DFT results

formula & space group & system & method & adsorption energy of C by a learned potential, on a structure that it relaxed and DFT didn't [eV] & adsorption energy of O by a learned potential, on a structure that it relaxed and DFT didn't [eV] & adsorption energy of C less that of O by a learned potential, on a structure that it relaxed and DFT didn't [eV] \\
\hline
Fe$_{5}$Ni$_{7}$(312) surface & C2/m & slab: large & learned potential, on a structure that it relaxed and DFT didn't & 2.20 & -0.40 & 2.60 \\